PbCaTe2 (space group P4/mmm) | r²SCAN+rVV10 | density 6.27 g/cm3 | energy above the convex hull of competing phases 8 meV/atom | crystal binding energy relative to isolated atoms 3.78 eV per atom
W4Nb (space group R-3m) | r²SCAN+rVV10 | density 17.06 g/cm3 | energy above the convex hull of competing phases 2 meV/atom | crystal binding energy relative to isolated atoms 8.12 eV per atom | electronic density of states at the Fermi level N(EF) 0.37 per eV per atom
ordered Rb0.5Na0.5OH (space group I4/mcm) | r²SCAN+rVV10 | density 3.09 g/cm3 | energy above the convex hull of competing phases 17 meV/atom | crystal binding energy relative to isolated atoms 3.50 eV per atom
chalcopyrite CdGeP2 (space group I-42d) | r²SCAN | density 4.57 g/cm3 | energy above the convex hull of competing phases -18 meV/atom | crystal binding energy relative to isolated atoms 3.10 eV per atom; vs experiment: density = 4.48 g/cm³ (chalcopyrite)
ScLaGe (space group I4/mmm) | PBEsol | density 5.72 g/cm3 | energy above the convex hull of competing phases 9 meV/atom | electronic density of states at the Fermi level N(EF) 1.35 per eV per atom
Zn2Co3Ge2 (space group R-3m) | r²SCAN | density 8.51 g/cm3 | energy above the convex hull of competing phases 76 meV/atom | crystal binding energy relative to isolated atoms 3.55 eV per atom | electronic density of states at the Fermi level N(EF) 0.58 per eV per atom
NbS3-I | r²SCAN+rVV10 | density 4.09 g/cm3 | energy above the convex hull of competing phases 21 meV/atom | crystal binding energy relative to isolated atoms 4.95 eV per atom; vs experiment: density = 4.143 g/cm³ (distorted ZrSe3 type)
MgLi2SiSe4 (space group I-4) | r²SCAN | density 3.34 g/cm3 | energy above the convex hull of competing phases 1 meV/atom | crystal binding energy relative to isolated atoms 3.59 eV per atom